| Crystal | Functional | Work of separation [J/m²] | Shortest interatomic distance across the interface [Å] | Interface dipole [eV] |
|---|---|---|---|---|
| tetragonal CuInSe2(101)/tetragonal CuAlSe2(101) interface | r2SCAN+rVV10 | 1.22 | 2.38 | -0.187 |
| orthorhombic SrBi2Ta2O9(100)/tetragonal BaTiO3(100) interface | r2SCAN+rVV10 | 1.61 | 1.87 | 1.59 |